Calculated properties

formula & space group & method & formation energy [eV atom⁻¹] & experimental value \\
\hline
Y2MnFeO6 & P21/c & r2SCAN & -2.92 & - \\
PdBrCl & #148 & r2SCAN+rVV10 & -0.55 & - \\
NaCrO(SO4) & C2/c & r2SCAN & -1.85 & - \\
OsNaO$_{3}$ & #227 & r2SCAN & -1.38 & - \\
WZnPb$_{2}$O$_{6}$ & #5 & r2SCANh & -1.78 & - \\
Nb9B2C7 & Cmmm & r2SCAN & -0.69 & - \\
BaSi$_{3}$ & #139 & r2SCAN & -0.18 & - \\
Ni$_{2}$WTa$_{2}$B & #63 & PBE & -0.41 & - \\
Na2CdZnSb2 & Pmn21 & PBE & -0.32 & - \\
FePO$_{4}$ & #61 & r2SCAN+U & -2.17 & FePO4 (phase not stated): formation enthalpy -299.6 kcal/mol (298 K) \\
Be$_{4}$Na$_{2}$CP$_{2}$ & #139 & r2SCAN+rVV10 & -0.27 & - \\
KSrBi & P4/nmm & r2SCAN & -0.84 & - \\